- Mn3Al3SiGe2 (Aem2): DFT-PBEsol (remark: doubtful) hole mass (harmonic mean over directions) 1.009 m_e
- PF$_{3}$ (Ama2, #40), at 8 gigapascals: r2SCAN+D3(BJ) (remark: doubtful) hole mass (harmonic mean over directions) 5.286 m_e
- Sr$_{2}$Pb$_{2}$Mg$_{2}$P$_{2}$BiSb (Cm, #8), keeping the Sr$_{2}$Ca$_{2}$Mg$_{2}$P$_{2}$BiSb lattice: DFT-r2SCAN hole mass (harmonic mean over directions) 0.487 m_e
- Li$_{2}$Ti$_{7}$Nb$_{6}$O$_{30}$ (P3, #143): LAK (remark: doubtful) hole mass (harmonic mean over directions) 2.931 m_e
- SiF$_{4}$ (C2/c, #15), keeping the GeF$_{4}$ lattice: DFT (LDA) (remark: doubtful) hole mass (harmonic mean over directions) 7.010 m_e
- LaNa$_{3}$Se$_{3}$ (R$\bar{3}$, #148): DFT-PBEsol hole mass (harmonic mean over directions) 0.821 m_e, median energy of the optical transitions 4.934 eV
- LuCuMgAs$_{2}$ (P3m1, #156): DFT-PBEsol (remark: doubtful: the gap is so narrow that the bands may be inverted) hole mass (harmonic mean over directions) 0.184 m_e
- LiNaPb$_{2}$Cl$_{6}$ (R3, #146): DFT-PBEsol hole mass (harmonic mean over directions) 2.015 m_e, median energy of the optical transitions 6.373 eV
- CsClF$_{6}$ (R$\bar{3}$, #148): MVS (remark: doubtful) hole mass (harmonic mean over directions) 5.211 m_e
- AgLuTe$_{2}$ (R$\bar{3}$m, #166): TASK hole mass (harmonic mean over directions) 0.272 m_e
- Cs$_{2}$NaScCl$_{6}$ double perovskite, -2% (001) biaxial strain: rSCAN (remark: doubtful) hole mass (harmonic mean over directions) 1.593 m_e
- C$_{10}$H$_{8}$Br$_{2}$I$_{2}$N$_{2}$Pd (P$\bar{1}$, #2): r2SCAN+rVV10 (remark: doubtful) hole mass (harmonic mean over directions) 4.964 m_e
- KLi$_{2}$InF$_{6}$ (R$\bar{3}$, #148): DFT-r2SCAN (remark: doubtful) hole mass (harmonic mean over directions) 4.857 m_e
- SrPdSb$_{2}$O$_{6}$ (R3, #146): DFT-r2SCAN hole mass (harmonic mean over directions) 4.516 m_e
- LuTaO$_{4}$ (I4$_{1}$/amd, #141): N12 hole mass (harmonic mean over directions) 2.129 m_e, median energy of the optical transitions 8.723 eV
- CuBS2 (P21), +1.5% uniaxial strain along [001], other dimensions held: DFT-HSE06 (remark: doubtful) hole mass (harmonic mean over directions) 1.368 m_e
- SrCu3Si4O12 (Im-3): vdW-DF2 (remark: doubtful) hole mass (harmonic mean over directions) 4.639 m_e
- hexachlorobenzene (C$_{6}$Cl$_{6}$), +1% (100) biaxial strain: DFT (LDA) (remark: doubtful) hole mass (harmonic mean over directions) 3.613 m_e
- HfZrMo$_{4}$O$_{16}$ (C2, #5): GLLB-SC (remark: doubtful) hole mass (harmonic mean over directions) 2.219 m_e
- YTaO$_{4}$ (Cmc2$_{1}$, #36), under uniaxial strain of +3% in the [001] direction, other dimensions fixed: DFT-PBEsol (remark: doubtful) hole mass (harmonic mean over directions) 2.984 m_e
- MgMnSe$_{2}$ (P$\bar{4}$m2, #115): DFT (LDA) hole mass (harmonic mean over directions) 0.333 m_e, largest spin moment on one atom 4.138 μB, magnetocrystalline anisotropy (positive for an easy axis) 0.031 meV/atom, magnetocrystalline anisotropy per volume (positive for an easy axis) 0.196 MJ/m³, orbital moment of the most magnetic element 0.017 μB
- PbLiSeF (P4/nmm): DFT (LDA) hole mass (harmonic mean over directions) 0.711 m_e, shear modulus (Hill average) 27.93 GPa, Young's modulus (Hill average) 72.52 GPa, elastic constant C11 107.3 GPa, elastic constant C12 41.50 GPa
- Li$_{8}$SnSiO$_{8}$ (Amm2, #38): MS0 (remark: doubtful) hole mass (harmonic mean over directions) 8.162 m_e
- Y2HfO5 (Cmcm), -1.2% biaxial strain in the (001) plane: DFT-PBEsol hole mass (harmonic mean over directions) 1.631 m_e, energy relative to the unstrained cell 4.577 meV/atom, mean in-plane stress, positive in tension -3.853 GPa
- Sc$_{3}$Ga$_{2}$Al$_{2}$N$_{7}$ (R3m, #160), ε_[11$\bar{2}$0] = +1.2%, uniaxial: r2SCAN+D3(BJ)-ATM hole mass (harmonic mean over directions) 0.584 m_e, energy relative to the unstrained cell 1.711 meV/atom, uniaxial stress, positive in tension 4.583 GPa
- CSe (Pnma, #62): r2SCAN+D3(BJ) (remark: doubtful) hole mass (harmonic mean over directions) 2.130 m_e
- BaSiCl6 (Fm-3m): DFT-r2SCAN (remark: doubtful) hole mass (harmonic mean over directions) 3.027 m_e
- TeSe$_{3}$O$_{8}$ (C2, #5): DFT-r2SCAN hole mass (harmonic mean over directions) 2.304 m_e
- Mg3Al2O6 (R3m): DFT-r2SCAN hole mass (harmonic mean over directions) 2.966 m_e
- CdZrF6 (Cmme): DFT-PBEsol hole mass (harmonic mean over directions) 2.351 m_e, median energy of the optical transitions 10.43 eV
- MgGe$_{2}$Sn$_{2}$O$_{5}$ (Cm, #8): AM05 (remark: doubtful: the cell's symmetry or starting geometry may have kept it from a lower structure) hole mass (harmonic mean over directions) 1.518 m_e
- Rb$_{3}$NaAu$_{2}$Bi$_{2}$ (Pm, #6): PBEsol+D3(BJ) hole mass (harmonic mean over directions) 1.179 m_e